DFT results

GGA-PBE predicts that As1 Au2 La2 Sn1(11-20) surface in #187 (7.0 Å film) has a work function of 3.84 eV.
r2SCAN+rVV10 gives MnP-type NiGe (remark: doubtful: it includes the strain energy of another functional's geometry) a formation energy of -0.30 eV per atom.
PBE+D3(BJ) predicts that a sheet of As2Se3 in P21/c (2 layers) has a mean electron effective mass of 1.07 electron masses.
AM05 predicts that Co1 Fe2 Ni1(110) surface in #123 (4.1 Å film) has a net magnetic moment of 2.06 μB per atom.
r2SCAN+rVV10 gives a Mo dopant on a Nb site (MoNb) (3-fold site) in C3 Nb2 Ta2 in #160 (1 in 8) a density of states within about 0.4 eV of the Fermi level of 0.346 states/eV per atom.
SevenNet-0 (machine-learned potential) predicts that neutral F in an interstitial position (F(i)) in Ge in #141 (under +1% of biaxial strain in the (001) plane, 32-atom cell, from the pure elements) has a formation energy of -1.68 eV.
GGA-PBEsol predicts that Al5 In1 N6 in #8 has a formation energy of -1.22 eV per atom.
r2SCAN meta-GGA predicts that ordered TiPtGe0.5Si0.5(11-20) surface in #160 (8.3 Å film) has an ionization potential of 4.32 eV.